DFT results

1. O vacancy in a stack of amorphous Al2O3 sandwiched between Mo(110) electrodes, with an excess of 6.2 O per nm², in amorphous Al2O3, 9.6 Å from the outermost electrode layer at interface 2, site with 3 Al nearest neighbours, areal density 8.9×10¹³ cm⁻²: LAK (remark: one site in one model; unstable Bader basins) Bader electron transfer from the defect to the electrode 0.00
2. gaseous CFClBrI, name: bromochlorofluoroiodomethane: ωB97M-V//ωB97X-D3(BJ) energy of the optimised cation relative to the vertically ionised molecule -0.29 eV, E(anion//anion) − E(anion//neutral) -1.04 eV
3. thermal ALD of Rh on Rh(211) using Rh(acac)(CO)2 and N2H4, doses: 10 Pa for 2 s then 100 Pa for 10 s, with 5 s purges, acac: acetylacetonate: a mean-field microkinetic model on RPBE//rev-vdW-DF2 (worse than guessing on published processes) (remark: this model missed its lab check; every site acts as a step edge in the model; the precursor already loosens a ligand as it lands; the model has no sink for the precursor's carbon, so any that stays limits growth) minimum ALD-window substrate temperature (50–400 °C scanned) 250 °C
4. atomic nitrogen adsorbed on iridium (211): rev-vdW-DF2 closest N(ads)–Ir(surf) contact 1.84 Å
5. Si-I, (Zn_{Si} + C_{Si}) complex, charge 0, spin 1, about C3v symmetry, nucleus: Si with 4 Si at 2.35 to 2.37 Å, 2.35 Å from the atom with the most spin, mean of 6 alike: DFT-HSE06 Voronoi spin population of the atom 0.043 electrons, Ns↑ − Ns↓ in the atom's PAW sphere 0.001 electrons, p contribution to the site's PAW-sphere spin magnetisation 0.015 electrons, d-orbital spin population in the atom's PAW sphere 0.003 electrons
6. CoAl (space group Pm-3m), free-standing 3.02 nm thick (111) film, 37 atomic layers, both faces Al-terminated: DFT-PBEsol relaxed interlayer spacing d_1,2 (layers numbered from the top) 0.885 Å, relaxed interlayer spacing d_2,3 (layers numbered from the top) 0.648 Å, relaxed interlayer spacing d_3,4 (layers numbered from the top) 0.939 Å
7. splitting of chemisorbed CHOH into adsorbed HCO and a hydrogen adatom on Si-terminated MoSi2(112) with the tetragonal structure: r²SCAN+rVV10//rev-vdW-DF2 (remark: not checked against measurements; the surface itself rearranges) reaction energy with each species adsorbed separately -0.64 eV
8. amorphous indium-gallium oxide (1:5 In:Ga), O atom (bonded to 1 In and 2 Ga; 3.48 Å from the defect) at an O vacancy holding one H (charge -1; as H on metal; the missing O was bonded to 3 Ga; nearest metals Ga at 1.9 Å, Ga at 2.0 Å, Ga at 2.6 Å, Ga at 3.2 Å and Ga at 3.4 Å): LAK on r²SCAN geometries (remark: such values missed their lab check; a learned potential made the glass; metals trap two of the electrons, and in HSE06 such forms are almost never as stable as charge +1) ¹⁷O C_Q 5.08 MHz